Computed values

Formula	System	Functional	Remark	Result
amorphous InGaZnO4 (cooled at 270 K/ps)	O atom (bonded to 1 In and 2 Ga; 3.73 Å from the defect) at an O vacancy (charge +2; the missing O was bonded to 1 In and 2 Ga; nearest metals Ga at 2.0 Å, In at 2.1 Å, In at 2.8 Å, Ga at 3.0 Å and Ga at 3.1 Å)	LAK on r²SCAN geometries	such values missed their lab check; a learned potential made the glass	C_Q (e²qQ/h) of ¹⁷O 5.92 MHz
the reaction Ir(CH2CHCH2)(CO)3* → Ir(CH2CHCH2)(CO)2* + CO* on Ir(111) precovered with 5.6 CO per nm²	1.61 nm² cell	harmonic transition-state theory on r²SCAN+rVV10//rev-vdW-DF2	the same calculation in rev-vdW-DF2 missed its lab check on clean surfaces' barriers; a bond is so stretched that an adsorbate may be little more than its pieces; a ligand is bound by another atom than usual; an adsorbed state may be short-lived; the barrier may be far too high, as the path may not begin at the reactant's lowest pose; may be too fast, as any rise to the separated fragments isn't counted	log₁₀ of the forward rate constant k_f (s⁻¹) at 200 °C 4.6; log₁₀ of the forward rate constant k_f (s⁻¹) at 300 °C 6.1; log₁₀ of the forward rate constant k_f (s⁻¹) at 400 °C 7.2
silanol-terminated SiO2 (α-cristobalite, (101) face) with 4.9 single ≡Si–OH sites per nm²	C atom (in C7H9Mn; bonded to 2 H and 2 C) of the adsorbed product of the step O-H* + Mn(EtCp)2 → O-Mn(EtCp)* + EtCpH, θ = 0.61 nm⁻²	PBEsol ΔSCF on r²SCAN+rVV10 geometries	not checked against measurements; the free molecule's spin state is unsure; the product may have lower forms	carbon 1s core-electron binding energy shift (ΔCEBE) from C bonded to 4 H in gaseous CH4 -0.72 eV
unsupported 8-cation-layer (101) slab cleaved from ferroelectric o-HfO2 (Pca21)	polar axis along c, 1 H2O adsorbed on each surface and 1 H⁺ transferred from the positive to the negative surface per 36 Å² cell	HSE06 on r²SCAN+rVV10 geometries	not checked against measurements; the bare film is only metastable	H2O adsorption energy per cell relative to the bare film (negative = favorable) -4.751 eV
c-BN	point defect Nb_B	r²SCAN with HSE06 band edges	less sure for a partly filled d or f shell; an unsure finite-size correction; the host's gap may be too narrow	double donor level (+/2+) above E_v 2.09 eV; double donor level (+/2+) below E_c 3.70 eV
a-In-Zn-O (cation ratio In:Zn = 2:1)	Zn atom (neighbours O at 1.93, 2.04 and 2.11 Å; H at 1.70 Å; nearest metal Zn at 2.73 Å; 1.7 Å from the defect) at an O vacancy holding one H (charge +1; as H on metal; the missing O was bonded to 1 In and 2 Zn; nearest metals Zn at 1.9 Å, In at 1.9 Å, Zn at 2.4 Å, In at 3.4 Å and In at 3.5 Å)	HSE06 on r²SCAN geometries	such values missed their lab check; a learned potential made the glass	⁶⁷Zn quadrupolar coupling constant C_Q 20.1 MHz; asymmetry parameter η of the electric field gradient tensor 0.65
tungsten substituted for nickel at the (101) twin boundary in MnP-structured NiSi	1 solute atom per 1.01 nm²	RPBE	not checked against measurements; the fracture surfaces are metastable	Rice-Wang change in cleavage work per impurity atom (negative when embrittling), impurity at its minimum-energy site on either cleaved surface -0.86 eV
elementary step Si3H8* → SiH3SiHSiH3* + H* on Mo3Si(110) (Si termination) with CO pre-adsorbed at 3.0 per nm²	supercell area of 1.35 nm²	harmonic transition-state theory on optB88-vdW//rev-vdW-DF2	the same calculation in rev-vdW-DF2 missed its lab check on clean surfaces' barriers	log10 of the unblocked reaction probability per gas-surface encounter at 300 °C (no blocking by the layer) 0.0